Formula & Case & Theory & Remark & Result \\
\hline
hydrogenated amorphous silicon nitride (a-SiN:H, 20 at.% H, Si₄₄N₆₂H₂₆ supercell) & reaction Si-N + H2S → Si-SH + H-N of one molecule with one Si-N bond, at one 1.79 Å bond picked for a low transition state, with the attacked Si bonded to 1 H and 3 N, and the leaving N to 1 H and 2 Si at angles of 119° and 126° to the bond & rev-vdW-DF2 on r2SCAN+rVV10 geometries & barely checked against measurements; the glass is a bond-switching model; probably about 0.2 eV too low, to judge by coupled cluster on molecules; includes a lasting rearrangement of the glass & TS energy (relative to the isolated molecule and bare glass) 0.52 eV \\
SiHMe3 adsorbed on bare monoclinic ZrO2(-111) & coverage 0.75 per nm², intact & r2SCAN+rVV10 & at best metastable, as a reacted form is lower in r2SCAN+rVV10 & E_def(surface) 0.12 eV; distortion energy of the adsorbate, E_dist,ads 0.08 eV; interaction energy of adsorbate and substrate frozen in their adsorbed geometries -1.07 eV; non-local van der Waals contribution to the adsorption energy -0.40 eV \\
orthorhombic antipolar polymorph of HfO₂ with Pbca symmetry & lattice-matched to the polar phase's (111) plane under -2% biaxial strain, in its own preferred orientation by energy & r2SCAN+rVV10 & - & volume per cation site 32.18 Å^3; mean in-plane stress (tensile positive) -8.4 GPa \\
gaseous Fe(iPr-amd) & name: (N,N'-diisopropylacetamidinato)iron & ωB97M-V//ωB97X-D3(BJ) & a ground state's spin is unsure & Fe 4s character of the orbital vacated on vertical ionization 69 %; N 2p character of the orbital vacated on vertical ionization 10 %; proportion of the orbital losing an electron on vertical ionization that is not described by the free atoms' occupied shells 15 %; root-mean-square radius of the orbital emptied on vertical ionisation 1.9 Å \\
amorphous InGaZnO₄ quenched at 270 K/ps & Ga atom (bonded to 4 O at 1.81 to 1.91 Å) (the higher in coupling of 2 such), undefected host, quenched structure no. 6 & LAK on r2SCAN geometries & such values missed their lab check; a learned potential made the glass & ⁷¹Ga QCC (C_Q) 18.5 MHz \\
gas-phase reaction SiH3(NSi2H6) + HF → SiH3F + disilazane & NSi2H6: disilylamido & transition-state theory on PBE0-D3(BJ) & not checked against measurements; the barrier from the reactants' complex may be much higher & decadic logarithm of the rate per molecule (s⁻¹) at T = 200 °C with 100 Pa of the co-reactant -3.1; decadic logarithm of the rate per molecule (s⁻¹) at T = 300 °C with 100 Pa of the co-reactant -2.1; decadic logarithm of the rate per molecule (s⁻¹) at T = 400 °C with 100 Pa of the co-reactant -1.3 \\
CH₂NH* → CHNH* + H* step on the Si-terminated IrSi(011) slab (axes b < a < c) & - & optB88-vdW//rev-vdW-DF2 & not checked against measurements & reaction energy E_rxn, non-interacting separate adsorbates -0.12 eV \\
bare NiSi(010), in the setting Pnma, whose b is the shortest axis & C atom (in CH3AlCl; bonded to 3 H and Al) of reacted AlMe2Cl (split into CH3AlCl (on Ni and Si) and CH3 (on Si)), coverage 0.89 per nm² & PBEsol ΔSCF on r2SCAN+rVV10 geometries & not checked against measurements; the thin slab distorts; the surface is metastable, as it has a lower form; other products may be lower & C 1s binding energy shift relative to C bonded to 3 H and Al in gas-phase AlMe2Cl, with the work function of the adsorbate-free surface added -1.80 eV \\
Ru(PF₃)₅/NH₃ process for Ru, Ru(PF₃)₅(g) + 10 NH₃(g) → Ru(s) + 5 N₂(g) + 5 PH₃(g) + 15 HF(g) & - & r2SCAN+rVV10//rev-vdW-DF2 & this method missed its lab check, putting depositions too far uphill & ΔE_elec of reaction 20.45 eV; reaction Gibbs energy at 200 °C with all gaseous species at partial pressures of 1 bar 8.49 eV; reaction Gibbs energy at 300 °C with all gaseous species at partial pressures of 1 bar 6.44 eV; reaction Gibbs energy at 400 °C with all gaseous species at partial pressures of 1 bar 4.38 eV \\
amorphous SiO2 with 4.1 OH per nm² & MoO2Br2 adsorbed on a full inhibitor layer of (dimethylamino)trimethylsilane (bound by SiMe3(NMe2) + H* → SiC3H9* + C2H7N; 2.8 per nm²), less one molecule per cell,, 1.45 nm² cell & r2SCAN+rVV10 & not checked against measurements; one patch of a glass that a learned potential made; the slab has a lower form & E_ads of the molecule (negative = bound) -0.55 eV \\
T-phase (P42/nmc) ZrO₂ (101) film with 6 layers of metal ions and vacuum on both sides & Sr in the cation layer nearest the surface, 1 Sr-for-Zr substitution and 1 missing O per 45 Å² cell, nothing adsorbed, axes of the 3.6 × 3.6 × 5.2 Å cell & PBEsol on r2SCAN+rVV10 geometries & the same calculation in r2SCAN+rVV10 missed its lab check; the doped film is only metastable with the dopants in the middle & segregation energy from the film's middle (negative if favorable) -1.813 eV per Sr \\
P-doped 2H-MoSe₂ (P63/mmc) with 2.08% of Se sites substituted (6.7×10²⁰ cm⁻³) & neutral dopants periodically arranged in the layered bulk, cell fixed to the undoped r2SCAN+rVV10 one, spin-orbit interaction omitted & r2SCAN on r2SCAN+rVV10 geometries & not checked against measurements & number of valence-band holes per acceptor 1 \\